Simulation summary

Formula, Case, Theory, Remark, Quadrupole coupling C_Q of ¹⁷O [MHz]
"indium gallium oxide (amorphous, 1 In per 5 Ga)", "O atom (bonded to 3 Ga; 3.31 Å from the defect) at an O vacancy with one H 3.0 Å away (charge -1; as H on metal; the missing O was bonded to 3 Ga; the metals nearest to the vacant site are Ga at 1.4 Å, Ga at 1.7 Å, Ga at 2.2 Å, Ga at 3.5 Å and Ga at 3.5 Å)", LAK on r2SCAN geometries, "such values missed their lab check; a learned potential made the glass; metals trap two of the electrons, and in HSE06 such forms are almost never as stable as charge +1; includes a lasting rearrangement of the glass", 5.73
"gallium zinc oxide (amorphous, 1 Ga per 1 Zn)", "O atom (bonded to 1 Ga and 2 Zn; 2.60 Å from the defect) at interstitial H (charge -1; as a hydroxyl; nearest metals Zn at 2.4 Å, Zn at 2.5 Å, Ga at 2.6 Å, Ga at 2.7 Å and Zn at 2.7 Å)", HSE06 on r2SCAN geometries, "such values missed their lab check; a learned potential made the glass; metals trap two of the electrons; includes a lasting rearrangement of the glass; the sign means little, as η is near 1", -4.40